Computed values

Formula; Space group; Case; Method; Remark; Formation energy of the highest transition state for Ru migration, referenced to bulk Ru [eV]
elemental tantalum; P42/mnm, #136; diffusion of interstitial ruthenium; r²SCAN; not checked against measurements; 3.36